First-principles data

Calculations on PaO(AsO4) (C2/c) with r²SCAN shifted to the HSE06 gap+SOC yield a refractive index at 589 nm for light polarized along b of 1.77, a refractive index along a* (λ = 589 nm) of 1.79 and a real part of the refractive index for E ∥ c at 589 nm of 1.88.
Calculations on Bi<sub>2</sub>CuScS<sub>5</sub> (Cmc2<sub>1</sub>) with r²SCAN shifted to the HSE06 gap+SOC yield a refractive index along the a axis at 589 nm of 3.74, a refractive index at 589 nm for light polarized along b of 3.57 and a real part of the refractive index for E ∥ c at 589 nm of 3.64.
Calculations on K<sub>2</sub>HfCl<sub>8</sub> (C2/m) with r²SCAN+rVV10 shifted to the HSE06 gap yield a refractive index at 589 nm for light polarized along b of 1.63, a refractive index at 589 nm in a direction 29° from the a axis of 1.64 and a refractive index at 589 nm at 56° to the c axis of 1.92.
Calculations on Ca<sub>2</sub>NiSbO<sub>6</sub> (P-1) with r²SCAN+U shifted to the HSE06 gap yield a refractive index at 589 nm in a direction 38° from the a axis of 2.55, an index of refraction at 589 nm along a principal axis tilted 40° from b of 2.97 and a refractive index at 589 nm at 18° to the c axis of 3.06.